Computed values

compound & symmetry & case & method & volume [Å³/atom] \\
\hline
MgRh$_4$Al$_3$ & Cmmm, #65 & (001) biaxial strain, ε = +1.5% & r2SCAN & 14 \\